Calculated properties

| compound | case | method | remark | result |
|---|---|---|---|---|
| gas-phase dissociative ionization e⁻ + CuCp(PMe3) → Cu(PMe3)⁺ + Cp + 2 e⁻ | - | r2SCAN-D4//ωB97X-D3(BJ) | not checked against measurements | thermodynamic threshold (T = 0 K) 8.99 eV |
| non-crystalline Si4O5N2 | one CH4 molecule, at one cell's bottleneck, in a ring of 6 Si, 1 N and 5 O atoms, centred 1.97 Å from the nearest atom of the undisturbed glass, closest contact H to N 2.04 Å, at the transition state | r2SCAN+rVV10 | a learned potential made the glass | molecular Bader charge -0.01 e; greatest distance between bonded atoms of the molecule 1.083 Å; maximum host-atom displacement 0.65 Å; glass strain energy 1.04 eV |
| hydroxylated m-HfO2(-111) with terminal and bridging OH coverages of 2.3 and 2.3 nm⁻² | F atom (bonded to W; F-W 1.86 Å) of intact adsorbed WF6, θ = 0.76 nm⁻² | r2SCAN on r2SCAN+rVV10 geometries | - | net Bader charge of the fluorine atom in the ground state -0.58 e; Bader charge on F in the core-hole state, including the charge of the hole 0.06 e; adsorbate's uptake of Bader electrons in response to core ionisation (overstates the charge transfer) 0.32 |
| exchange reaction HF + [SbF(OH)3]⁻ ⇌ H2O + [SbF2(OH)2]⁻ in aq. solution | - | DLPNO-CCSD(T)/CBS//B3LYP-D4 plus ωB97M-V/SMD solvation with no outer waters | not checked against measurements, and ωB97M-V/SMD's mean absolute error on binding constants is 8.1 log units | base-10 logarithm of the equilibrium constant at 25 °C 9.5 |